DFT results

cubic TaMnCu6Se8 [F-43m] by r2SCAN -> electron effective mass 1.80 m₀